Computed values

RbTaN2 (I-42d, tetragonal) by DFT (r2SCAN) => valence-band separation Ev1 − Ev2 0.00 eV